Computed values

Li2Cu2In8AsP3S8 (Pm, #6) by HSE06 (remark: doubtful: it includes the strain energy of another functional's geometry) -> alloy formation enthalpy from the Pmn21 parent compounds LiCuIn4As2S4 and LiCuIn4P2S4 0.776 meV/atom